Computed values

Zn2NCl, sheet | PW91 (remark: doubtful) | VBM depth below vacuum 4.11 eV